Simulation summary

Q: What does PBEsol ΔSCF on r2SCAN+rVV10 geometries give for a C atom (bonded to 2 H, O and C; C-O 1.41 Å, C-C 1.52 Å; one of 3 alike) of intact adsorbed Ti(OEt)4 on α-Al₂O₃ (0001) (hydroxylated, bridging OH: 15.3 nm⁻²) (coverage 0.73 per nm²) (remark: its lab check passed, but had no case like this)?
A: The C 1s binding energy (referenced to the vacuum level of the adsorbate-free surface, calibrated to one measured line) is 291.04 eV.

Task: estimate the PBEsol ΔSCF on r2SCAN+rVV10 geometries result for a C atom (bonded to O and W; one of 5 alike) of intact adsorbed W(CO)6 on clean m-ZrO₂(1̄11) (coverage 0.75 per nm²) (remark: its lab check passed, but had no case like this).
Answer: C 1s binding energy (referenced to the vacuum level of the adsorbate-free surface, calibrated to one measured line) 291.42 eV

Task: estimate the RPBE ΔSCF on r2SCAN+rVV10 geometries result for a C atom (bonded to H and 2 C, and to 2 Ta of the surface; C-C 1.45 to 1.50 Å, C-surface Ta 2.35 to 2.42 Å) of intact adsorbed pyridine on adsorbate-free Ta (110) facet (coverage 0.81 per nm²) (remark: its lab check passed, but had no case like this).
Answer: C 1s binding energy (referenced to the Fermi level, calibrated to one measured line) 284.55 eV

Q: What does RPBE ΔSCF on r2SCAN+rVV10 geometries give for a C atom (in C2H5Zn; bonded to 2 H, C and Zn) of the adsorbed product of the step N-H* + ZnEt2 → N-ZnEt* + C2H6 on NH-terminated TiN(111) (1 ML of NH on the sites of the next N layer) (coverage 1.08 per nm²) (remark: its lab check passed, but had no case like this; an idealized termination; the product may have lower forms; the hole is probably overscreened in this small cell)?
A: The C 1s binding energy (referenced to the Fermi level, calibrated to one measured line) is 284.65 eV.